Computed values

transition-state theory with Eckart tunneling on ωB97M-V//ωB97X-D3(BJ) run on the gas-phase abstraction Ru(cod)(CO)3 + OH → Ru(cyclo[CH2CH2CHCHCH2CHCHCH])(CO)3 + H2O, cod: 1,5-cyclooctadiene (remark: not checked against measurements; overstated, as the saddle lies below the reactants) finished: log₁₀ of the rate coefficient in cm³ molecule⁻¹ s⁻¹ at 100 °C in the high-pressure limit = -10.4, log₁₀ of the rate coefficient in cm³ molecule⁻¹ s⁻¹ at 200 °C in the high-pressure limit = -10.9, log₁₀ of the rate coefficient in cm³ molecule⁻¹ s⁻¹ at 300 °C in the high-pressure limit = -11.2, log₁₀ of the rate coefficient in cm³ molecule⁻¹ s⁻¹ at 400 °C in the high-pressure limit = -11.4
HSE06 ΔSCF on r²SCAN geometries run on wurtzite gallium mononitride, indium–magnesium complex (In(Ga)–Mg(Ga)), charge -1, atom: In with 4 N at 2.08 to 2.13 Å, part of the defect (remark: such values missed their lab check, which had only other elements) finished: In 3d XPS chemical shift vs. In on the Ga site (q = 0) = -0.48 eV
DD-r²SCAN run on zinc-blende indium monophosphide [F-43m], phosphorus interstitial, total spin moment of 1 μB in the 0 charge state and 0 μB in the -1 charge state (remark: such values missed their lab check) finished: FWHM at 0 K of the luminescence from hole capture by a centre of charge -1 = 0.13 eV
r²SCAN with HSE06 band edges run on ordered Mg0.125Zn0.875Se [F-43m], copper substituting for zinc, ordered alloy, 4b site with 4 Se nearest neighbors at an average distance of 2.47 Å, chemical potentials set to those of the pure elements (remark: not checked against measurements) finished: formation energy for EF in the middle of the band gap = 1.59 eV, ground-state defect charge for EF − EV = Eg/2 = -1 e
rev-vdW-DF2 run on elementary step CH3OH* → CH2OH* + H* on Br-covered Mo(321) with 6.3 preadsorbed Br atoms per nm², 1.11 nm² surface supercell (remark: this method missed its lab check on clean surfaces' barriers; the layer rearranges into a higher form than its reference, and a lower one may exist) finished: activation barrier relative to the adsorbed reactant = 1.06 eV, reverse activation barrier from the separately adsorbed products = 0.97 eV, ΔEa,app (covered − clean), with gas-phase reference states = 0.66 eV
HSE06 on r²SCAN geometries run on amorphous In-Ga oxide (In:Ga = 1:1), O atom (bonded to 3 Ga; 2.38 Å from the defect) at an O vacancy with one H 3.2 Å away (charge -1; as H on metal; the missing O was bonded to 1 In and 2 Ga; the metals nearest to the vacant site are In at 1.7 Å, Ga at 1.7 Å, Ga at 2.2 Å, Ga at 2.6 Å and Ga at 3.5 Å) (remark: such values missed their lab check; a learned potential made the glass; metals trap two of the electrons, and in HSE06 such forms are almost never as stable as charge +1; includes a lasting rearrangement of the glass) finished: ¹⁷O quadrupole coupling constant (C_Q) = 5.82 MHz
rev-vdW-DF2//r²SCAN+rVV10 run on amorphous GaF3 (a-GaF3), reaction Ga* + F* + Zn(C2H5)2(g) → Ga(C2H5)* + ZnF(C2H5)(g) at a top Ga atom (originally bonded to 5 F), surface unit cell of 1.39 nm² (remark: not checked against measurements; one site of one small amorphous model) finished: reaction energy of the ligand's uptake = -1.08 eV
DFT (r2SCAN) run on amorphous In-Ga-Zn-O (In:Ga:Zn = 2:1:1), In atom (with a share of the trapped electrons; neighbours O at 2.10, 2.13, 2.25 and 2.35 Å; nearest metal Ga at 2.65 Å; 1.73 Å from the defect) at an O vacancy with one H 2.6 Å away (charge -1; as H on metal; the missing O was bonded to 1 In, 1 Ga and 2 Zn; the metals nearest to the vacant site are Ga at 1.6 Å, In at 1.7 Å, Zn at 2.2 Å, Zn at 2.3 Å and Zn at 3.6 Å) (remark: such values missed their lab check, which had only other elements; a learned potential made the glass; metals trap two of the electrons, and in HSE06 such forms are almost never as stable as charge +1; the sign means little, as η is near 1) finished: nuclear quadrupole interaction constant C_Q(¹¹⁵In) = -244 MHz, EFG tensor asymmetry = 0.96
r²SCAN+rVV10 run on AlN(0001), with three F for every four top Al atoms, after replacing 6.0 N per nm² by 3 F each, 1.00 nm² cell (remark: a rebuilt layer, which a real surface needn't reach; from a provisional projection; the polar slab has an unscreened field) finished: average F-Al ICOHP for added F bonded to 2 Al (at least one of them more than 0.6 Å above the F) = -5.13 eV, average ICOBI(F–Al) (added F bound to 2 Al, one or more of which sit over 0.6 Å above it) = 0.37
LAK on r²SCAN geometries run on amorphous In-Ga-Zn oxide (In:Ga:Zn = 3:2:1), O atom (bonded to 3 In and 1 Ga; 2.46 Å from the defect) at an O vacancy (charge +2; the missing O was bonded to 1 In, 1 Ga and 2 Zn; nearest metals Ga at 2.3 Å, Zn at 2.3 Å, Zn at 2.5 Å, In at 2.6 Å and Zn at 3.1 Å) (remark: such values missed their lab check; a learned potential made the glass; the sign means little, as η is near 1) finished: ¹⁷O quadrupole coupling constant (C_Q) = 3.26 MHz
DD-RSH-CAM run on Dy2O3 [Ia-3], Cu on Dy's site, on the 8a site with 6 O neighbours at a mean 2.28 Å (remark: this method missed its lab check on levels) finished: E_ZPL (electron capture, initial charge 0) = 4.62 eV, structural relaxation energy after a defect of charge 0 captures an electron = 1.41 eV, mean phonon energy ħω for electron capture at q = 0 = 62 meV, lower bound on the electron–phonon coupling strength (Huang–Rhys S) for electron capture at defect charge 0 = 22.9, classical barrier for nonradiative electron capture in the 0 charge state = 1.82 eV, Eem (radiative e⁻ capture, initial charge 0) = 3.21 eV
transition-state theory on HSE06-D3(BJ)//r²SCAN+rVV10 run on bare anatase TiO2(001) surface, etch step NF3(g) → 2 F (each on 1 Ti) + NF (on 1 O), with the surface's Ti-O and Ti-O parted (NF3 breaking its N-F bond), surface unit cell of 1.28 nm² (remark: not checked against measurements; the surface is metastable, as it has a lower form) finished: log10 of the pseudo-first-order rate constant in s⁻¹ per free site, from the gas at 1 Torr and 25 °C = -4.3, log10 of the pseudo-first-order rate constant in s⁻¹ per free site, from the gas at 1 Torr and 250 °C = -2.0, log10 of the pseudo-first-order rate constant in s⁻¹ per free site, from the gas at 1 Torr and 600 °C = -0.5, base-10 logarithm of the forward rate constant in s⁻¹ at 25 °C, with the adsorbed state as the initial state = 2.7, base-10 logarithm of the forward rate constant in s⁻¹ at 250 °C, with the adsorbed state as the initial state = 6.6, base-10 logarithm of the forward rate constant in s⁻¹ at 600 °C, with the adsorbed state as the initial state = 8.8
r²SCAN ΔSCF on r²SCAN+rVV10 geometries run on α-cristobalite SiO2(101) with 4.9 Q³ silanols/nm², N atom (in C6H18N3V; bonded to 2 C and V; one of 3 alike) of the adsorbed product of the step O-H* + V(NMe2)4 → O-V(NMe2)3* + HNMe2, adsorption density 0.61 nm⁻² (remark: its lab check passed, but had no case like this; the product may have lower forms) finished: binding energy Eb of the nitrogen 1s level with respect to the vacuum level of the surface without adsorbates (calibrated to one measured line) = 403.53 eV
r²SCAN+rVV10 run on carbon [P6_3/mmc], graphitic phase, sheared on the (10-10) plane in the [-12-10] direction, remaining stresses zero (remark: past the first instability in r2SCAN+rVV10) finished: shear stress based on instantaneous area at a shear strain γ of 21% = 88.9 GPa, shear stress based on instantaneous area at a shear strain γ of 24.5% = 100.4 GPa, shear stress based on instantaneous area at a shear strain γ of 25.4% = 102.7 GPa, shear stress based on instantaneous area at a shear strain γ of 26.2% = 105.3 GPa, shear stress based on instantaneous area at a shear strain γ of 28% = 109.9 GPa, shear stress based on instantaneous area at a shear strain γ of 31.5% = 113.5 GPa
transition-state theory with Eckart tunneling on CCSD(T)//ωB97X-D3(BJ) run on vapor-phase ligand metathesis of SiH3N(CH3)2 with SnCl4 giving SiH2ClN(CH3)2 and SnHCl3 (remark: not checked against measurements; its basis overbinds saddles with such heavy atoms, so the barrier is probably too low) finished: log₁₀ of the rate coefficient in cm³ molecule⁻¹ s⁻¹ at 100 °C in the high-pressure limit = -27.9, log₁₀ of the rate coefficient in cm³ molecule⁻¹ s⁻¹ at 200 °C in the high-pressure limit = -25.1, log₁₀ of the rate coefficient in cm³ molecule⁻¹ s⁻¹ at 300 °C in the high-pressure limit = -23.4, log₁₀ of the rate coefficient in cm³ molecule⁻¹ s⁻¹ at 400 °C in the high-pressure limit = -22.1
DFT (r2SCAN) run on amorphous ternary oxide containing indium and gallium in a mole ratio of 2 to 1, O atom (bonded to 3 In and 1 Ga; 3.28 Å from the defect) at an O vacancy (charge 0; the missing O was bonded to 3 In; nearest metals In at 1.7 Å, In at 2.0 Å, In at 2.2 Å, In at 3.2 Å and In at 3.3 Å) (remark: such values missed their lab check; a learned potential made the glass) finished: ¹⁷O quadrupole coupling constant (C_Q) = 3.43 MHz, EFG tensor asymmetry = 0.40
DFT (r2SCAN) run on amorphous ternary oxide containing indium and zinc in a mole ratio of 5 to 1, O atom (bonded to 3 In; to 4 In without the defect; 3.05 Å from the defect) at an O vacancy (charge +2; the missing O was bonded to 1 In and 2 Zn; nearest metals In at 2.2 Å, Zn at 2.3 Å, Zn at 2.5 Å, In at 3.2 Å and In at 3.7 Å) (remark: not checked against measurements; a learned potential made the glass; without the cell's charged background, about 0.2 eV higher per unit of positive charge; with the core hole its sign may differ) finished: O 1s BE shift (initial state only) vs. mean O BE of the defect-free film = 0.48 eV, initial-state O 1s core-level shift (CLS) from the same atom's binding energy in the pristine structure = 0.19 eV
LAK with a full core hole on r²SCAN geometries run on amorphous In-Ga-Zn-O (In:Ga:Zn = 1:3:6), mean spectrum of 8 random O atoms, defect-free, melt-quenched sample 8, broadened by 1 eV, energy scale aligned to the experimental peak of ZnO (remark: not checked against measurements; a learned potential made the glass) finished: height of the only peak in the O K-edge absorption cross-section = 1.00 Mb
harmonic transition-state theory on r²SCAN+rVV10//rev-vdW-DF2 run on reaction SiH4* + F* → SiH3* + HF* on Ru(0001) precovered with 11.8 F per nm², 1.02 nm² surface supercell (remark: the same calculation in rev-vdW-DF2 missed its lab check on clean surfaces' barriers; the barrier may be too high, as the path starts above the reactants' lowest state; only an estimate, as no saddle converged) finished: base-10 logarithm of the per-site forward rate constant in s⁻¹ at 200 °C and unit coverages = -2.3, base-10 logarithm of the per-site forward rate constant in s⁻¹ at 300 °C and unit coverages = 0.4, base-10 logarithm of the per-site forward rate constant in s⁻¹ at 400 °C and unit coverages = 2.3
r²SCAN+rVV10 on rev-vdW-DF2 geometries run on bare (100)-oriented copper surface, ordered monolayer of the thiol C11H25NS (R-SH → RS* + ½ H2, R = 11-aminoundecyl) (remark: this kind of calculation missed its lab check; without the metal adatoms that real thiolates bind) finished: most favourable monolayer density in terms of energy per molecule (of 3.94, 4.51 and 5.26) = 3.94 molecules/nm²
rev-vdW-DF2 on r²SCAN+rVV10 geometries run on La2Si2O7 in non-crystalline form, reaction Si-O + CH3OH → Si-OCH3 + H-O of one molecule with one Si-O bond, single typical site: bond length 1.66 Å, Si under attack with 4 O neighbors, departing O with 2 Si neighbors and a bond angle of 118° (remark: barely checked against measurements; a learned potential made the glass; other bonds change too; probably about 0.2 eV too low, to judge by coupled cluster on molecules; the search is unsure in glasses with a metal) finished: ETS (vs. free gas + empty glass) = 2.63 eV
transition-state theory with Eckart tunneling on ωB97M-V//ωB97X-D3(BJ) run on Ru(NH2)2F3 + NH3 → Ru(NH2)3F2 + HF (gas-phase protonolysis) (remark: this method missed its lab check on rates) finished: log₁₀ of the rate coefficient in cm³ molecule⁻¹ s⁻¹ at 100 °C in the high-pressure limit = -14.8, log₁₀ of the rate coefficient in cm³ molecule⁻¹ s⁻¹ at 200 °C in the high-pressure limit = -14.5, log₁₀ of the rate coefficient in cm³ molecule⁻¹ s⁻¹ at 300 °C in the high-pressure limit = -14.3, log₁₀ of the rate coefficient in cm³ molecule⁻¹ s⁻¹ at 400 °C in the high-pressure limit = -14.1
rev-vdW-DF2 run on gaseous Mo(dmamp)2(NtBu)2, from the crystal with space group P-1, 2 formula units per primitive cell, hypothetical packing copied from the W analogue finished: lowest normal-mode frequency (harmonic) = 18 cm^-1
DD-RSH-CAM run on ordered Hf0.5Zr0.5O2 [P-1], manganese substituting for hafnium, alloy with an ordered atomic arrangement (remark: a further charge may be stable; this method missed its lab check) finished: lowest stable net charge = -2 e